Simulation summary

According to r²SCAN-D4/SMD//B3LYP-D4, the aqueous cleavage of the In-O bond of InF2(H2O)-OIn(OH)2(H2O) (a cluster model of In2O3) by H2O2 (keeping its O-O bond) (3 further explicit waters, etchant at 1 mol/L, a path on which the metal first binds the new group) (remark: this method missed its lab check; a structure keeps a stray imaginary mode; the metal has fewer neighbors than in many solids, so may react far more easily than its film; the metal may hold too few waters; ωB97M-V's barriers on metals are below measured ones; forms with a further bridge, which can be much lower, were left out) has a maximum Gibbs energy rise from the reactants or any minimum to a later transition state at 25 °C of 42.4 kJ/mol and a common logarithm of the transition-state theory (TST) rate per bond per second in 1 molar etchant at 25 °C of 5.4.
At the LDA level, orthorhombic antipolar ZrO2 (space group No. 61, Pbca) containing beryllium on 3.12% of its cation sites and charge-balancing oxygen vacancies on 1.56% of its O sites (lattice-matched to the polar phase's (001) plane under -2% biaxial strain, own minimum-energy orientation, cation disorder from a single Zr31BeO63 SQS) (remark: not checked against measurements) shows a short lattice constant of the pseudocubic cell of 4.934 Å, a median of the three pseudocubic lattice parameters of 5.104 Å and a largest of the three pseudocubic cell lengths of 5.212 Å.
According to r²SCAN ΔSCF on r²SCAN+rVV10 geometries, an N atom (in a molecule with no bond to the surface; bonded to 2 H and N; accepting an H bond from O) of intact adsorbed MeNHNH2 on α-cristobalite SiO2(101) with 4.9 single silanols per nm² (coverage 0.61 per nm²) (remark: not checked against measurements) has a core-level N 1s binding-energy shift (relative to N bonded to 2 H and N in gaseous MeNHNH2) of 0.76 eV, an initial-state part of the N 1s shift (relative to N bonded to 2 H and N in gaseous MeNHNH2) of 1.71 eV and a final-state (screening) part of the N 1s shift (relative to N bonded to 2 H and N in gaseous MeNHNH2) of -0.95 eV.
According to PBEsol on r²SCAN geometries, Mo impurity in TiSi2 [Cmcm] (chemical-potential range limited by precipitation of the pure elements or by vacancies forming spontaneously, without other compounds as competing phases) (remark: the same calculation in r2SCAN missed its lab check) has an activation energy for Ti-vacancy-mediated diffusion at equilibrium under Ti-rich conditions, referenced to the most stable site of 8.72 eV and an equilibrium activation energy Q for diffusion via Ti vacancies in the Si-rich limit, measured from its lowest-energy site of 5.96 eV.
At the r²SCAN+rVV10 level, lone gallium adatom on suspended monolayer 1H-MoSe2 with one Mo vacancy and its entire first Se coordination shell of six atoms also vacant (adsorbed state, relaxed) shows a Bader partial charge of gallium of -0.11 e, a Hirshfeld magnetic moment of Ga of 0.03 μB, a net spin magnetization of 1 μB and a minimum Ga–Mo separation of 3.00 Å.
At the r²SCAN+rVV10 level, a vacuum-separated HfO2 (211) slab containing 5 cation planes and constructed from the antipolar orthorhombic structure (space group Pbca) (4 oxygen per 89 Å² of each face exchanged for 2 fluorine apiece, indices for lattice parameters 10.0, 5.2 and 5.0 Å) (remark: not checked against measurements; the k-mesh can miss a band edge) shows an electron affinity (EA) based on the bulk conduction band edge, averaged over the top and bottom surfaces of 3.50 eV.
At the LAK on r²SCAN geometries level, a Ga atom (bonded to 4 O; 3.37 Å from the defect) at interstitial H (charge -1; as H on metal; nearest metals Zn at 1.7 Å, Ga at 1.7 Å, Ga at 2.8 Å, Ga at 3.0 Å and Ga at 3.4 Å) in amorphous GaZnO_x (Ga/Zn = 2/1) (remark: such values missed their lab check; a learned potential made the glass; usually not the lowest form at this charge) shows a ⁷¹Ga quadrupole coupling constant (C_Q) of 7.3 MHz.
At the r²SCAN+rVV10 level, a single Al adatom on monolayer WS2 under 3% of biaxial tension (remark: this method missed its lab check on metal adatoms; may depend on the cell and k-mesh) shows an atomic adsorption energy with respect to the isolated atom (negative means binding) of -1.467 eV.
At the HSE06 level, polar orthorhombic (Pca21) HfO2 with C on 3.12% of the anion sites and compensating vacancies on 3.12% of the O sites (fully relaxed (zero stress), Hf32C2O60 supercell, single ferroelectric domain, Voigt axes 1 ∥ long lattice vector and 3 ∥ P counted from fluorite) (remark: not checked against measurements) shows an elastic tensor component C44 of 91 GPa, an elastic tensor component C55 of 84 GPa and an elastic tensor component C66 of 123 GPa.
At the r2SCAN level, ZnO [P63mc] (wurtzite structure, under a constant hydrostatic tension of 2 GPa, in shear on (0001) along [1-100], other stresses relaxed, stress and strain counted from the hydrostatic state) shows a ΔH_strain at 1.4% shear strain of 0.3 meV atom⁻¹, a ΔH_strain at 3.5% shear strain of 1.8 meV atom⁻¹, a ΔH_strain at 7% shear strain of 7.3 meV atom⁻¹, a ΔH_strain at 10.5% shear strain of 16.1 meV atom⁻¹, a ΔH_strain at 14% shear strain of 28.2 meV atom⁻¹ and a ΔH_strain at 17.5% shear strain of 43.2 meV atom⁻¹.
At the r2SCAN level, dissolved Nb in RhAl [Pm-3m] (rich limits set by the pure elements or spontaneous vacancies, ignoring other compounds) (remark: this method missed its lab check; this route is in doubt) shows an activation energy for Rh-vacancy-mediated diffusion at equilibrium under Rh-rich conditions, referenced to the most stable site of 8.06 eV and an equilibrium activation energy Q for diffusion via Rh vacancies in the Al-rich limit, measured from its lowest-energy site of 3.54 eV.
According to r2SCAN, an extra Ti atom in amorphous HfAl2O5 (mean over cells' lowest sites) (remark: not checked against measurements; a learned potential made the glass) has a charge-state transition level (+4/+3) referenced to the VBM of 2.66 eV.
According to transition-state theory on rev-vdW-DF2//r²SCAN+rVV10, the reaction TiCl2* → TiCl* + Cl* (further dissociation; following TiCl4 → TiCl3* + Cl* and then TiCl3* → TiCl2* + Cl*; the grafted Ti is bonded to four W of the surface) on bare W(110) (1.13 nm² cell) (remark: not checked against measurements) has a log10[k(100 °C)/s⁻¹] of 3.3, a log10[k(200 °C)/s⁻¹] of 5.3, a log10[k(300 °C)/s⁻¹] of 6.6 and a log10[k(400 °C)/s⁻¹] of 7.5.
At the r²SCAN+rVV10//rev-vdW-DF2 level, the reaction SiHCl3* → SiCl3* + H* on Si-terminated CoSi2(111) precovered with 1.3 iPr-amd per nm² (1.49 nm² cell, iPr-amd: N,N'-diisopropylacetamidinate) (remark: the same calculation in rev-vdW-DF2 missed its lab check on clean surfaces' barriers) shows an activation energy (Ea) relative to the adsorbed reactant state of 0.77 eV and a transition-state energy relative to the gas-phase reactant of 0.35 eV.
At the HSE06 on r²SCAN geometries level, an In atom (bonded to 6 O; 3.53 Å from the defect) at an O vacancy (charge 0; the missing O was bonded to 4 In; nearest metals In at 2.0 Å, In at 2.2 Å, In at 2.5 Å, In at 2.5 Å and In at 3.4 Å) in In2O3 in the amorphous state (remark: such values missed their lab check, which had only other elements; a learned potential made the glass; it may ionize in a larger cell) shows a ¹¹⁵In quadrupolar coupling constant C_Q of -207 MHz.
According to HSE06, Mg on Ga's site next to Si on Ga's site in beta-Ga2O3 [C2/m] (charge +1, spin 1/2, on the Ga site with 4 O at a mean 1.84 Å and the Ga site with 6 O at a mean 2.00 Å, about C1 symmetry, nucleus: Ga with 6 O at 1.94 to 2.09 Å, 2.09 Å from the atom with the most spin) (remark: the isotropic part lacks core polarization) has a gallium-69 hyperfine parameter along the principal axis of weakest coupling of -43.1 MHz, a middle principal value of A(⁶⁹Ga) by magnitude of -43.8 MHz and a ⁶⁹Ga principal hyperfine coupling constant (largest in magnitude) of -44.8 MHz.
According to r²SCAN molecular dynamics, the recoil ejection of O from the surface of (111)-oriented copper with 6.1 × 10¹⁴ oxygen atoms/cm² added to its bare surface (outermost O atom with 3 O-Cu bonds to the surface, 4.79 eV recoil along the outward surface normal, 0.66 nm² cell, 0 K, single trajectory) has a ΔE_pot at 7.44 fs of 1.39 eV, a ΔE_pot at 17.3 fs of 3.01 eV, a ΔE_pot at 31.3 fs of 3.85 eV, a ΔE_pot at 49.21 fs of 4.28 eV and a ΔE_pot at 76.21 fs of 4.50 eV.
According to rev-vdW-DF2, cyclic surface species [CH2CH2CH2CHCH] on the Al termination of NiAl(100) (remark: this method missed its lab check on binding energies) has a G_ads (harmonic), 10 Pa, 200 °C of -0.49 eV, a G_ads (harmonic), 10 Pa, 300 °C of -0.22 eV and a G_ads (harmonic), 10 Pa, 400 °C of 0.06 eV.
According to r²SCAN+rVV10, a short-circuited Hf(0001)/wurtzite Al0.75Y0.25N(0001)/Hf(0001) capacitor (8 cation layers, zigzag-chain ordered alloy, hcp Hf lattice-matched to the film, monodomain, layer 1 at the interface at the tail of P) (remark: not checked against measurements; the electrode is strained by up to 5.0%; an interface reacted) has a polar cation–anion offset (out of plane, cation plane no. 7) of 0.59 Å and a polar cation–anion offset (out of plane, cation plane no. 8) of 0.01 Å.
According to HSE06, oxygen vacancy near the Al2O3/Al0.25Ga0.75N(0001) interface (interface 1, Al0.25Ga0.75N (0001) (Ga face)/amorphous Al2O3, d = 3.1 Å into the Al2O3, site bonded to 3 Al atoms) (remark: one site in one model) has a total spin magnetisation in charge state +2 of 0.00 μB and a shortest Al-Al distance across the vacancy in charge state +2 of 3.95 Å.
At the HISS level, a single H trapped at an O vacancy in amorphous In–Sn–O with an In:Sn cation ratio of 9:1 (remark: a learned potential made the glass; not checked against measurements) shows a σ(ΔE) over sites per H for vacancy filling from H2(g), q_empty = 0, q_filled = +1, EF = E_CBM of 0.30 eV and a σ(ΔE) over sites per H for vacancy filling from H2(g), q_empty = +2, q_filled = +1, EF = E_CBM of 0.32 eV.
According to PBEsol, polar orthorhombic (Pca21) HfO2 with Sc on 12.5% of the cation sites and compensating vacancies on 3.12% of the O sites ((001) film at +2% biaxial strain, one quasi-random Hf28Sc4O62 cell, uniform polarization reversal with oxygen crossing the cation planes, through Pbcm) (remark: the same calculation in r2SCAN+rVV10 missed its lab check; includes an atom's hop to another site; real films switch at far lower fields) has a theoretical intrinsic coercivity from the steepest slope of the polarization-reversal path, forward of 16.1 MV/cm and a backward intrinsic coercive field (maximum-slope estimate from the switching path) of 17.5 MV/cm.
At the r2SCAN level, a Zn atom (bonded to 4 O; 3.65 Å from the defect) at interstitial H (charge +1; as a hydroxyl; nearest metals Zn at 2.3 Å, In at 2.5 Å, In at 2.5 Å, In at 2.7 Å and In at 2.8 Å) in amorphous InZnO_x (In/Zn = 1/3) (remark: not checked against measurements; a learned potential made the glass; without the cell's charged background, about 0.2 eV higher per unit of positive charge; with the core hole its sign may differ) shows an initial-state zinc 1s core-electron binding energy minus its mean value in the film without defects of -0.14 eV and a change in the atom's initial-state Zn 1s binding energy on introducing the defect of 0.02 eV.
At the RPBE on rescaled r²SCAN geometries level, an isolated [100] wire in vacuum, 0.81 nm in diameter, of Al3Zr [I4/mmm] (D0₂₃ structure, repeat unit Al9Zr3 (12 atoms)) (remark: this method missed its lab check on elements' work functions) shows a work function of 3.78 eV.